First-principles data

Within r2SCAN, VMo3Ge8 in Immm is found to have an average distance from V to its 10 nearest neighbors of 2.686 Å.